Compound; Space group; System; Theory; E_surf [J/m2]
Mn3FeP4; Pm; (101) surface; DFT-r2SCAN; 1.32
Ge₃Y₅(11-22) surface; P6₃/mcm; -; DFT-r2SCAN; 1.23
Cu₂S₂Sr(103) surface; I4₁/amd; -; DFT-r2SCAN; 0.52
LiCu4; I4/m; (101) surface; DFT-r2SCAN; 1.41
hafnon (HfO₄Si); -; (100) facet; DFT-r2SCAN; 1.16
Lu₄O₉Ra₃(01-12) surface; R-3m; -; DFT-r2SCAN; 0.94
MgBe2Te3; Cc; (33-1) surface; DFT-r2SCAN; 0.38
BiCuOTe(101) surface; P4/nmm; -; DFT-r2SCAN; 0.37